Calculated properties

* actinium zirconium fluoride AcZr₂F₁₁ (Ibam, #72): r2SCAN mean Ac Bader volume 21.1 Å3, mean Zr Bader volume 9.7 Å3, mean F Bader volume 15.5 Å3
* Li2ReO3 (R-3c): r2SCAN stiffness coefficient c11 302 GPa, stiffness coefficient c12 92.7 GPa, stiffness coefficient c13 96.2 GPa, stiffness coefficient c33 394 GPa, stiffness coefficient c44 117 GPa, stiffness coefficient c14 -29.6 GPa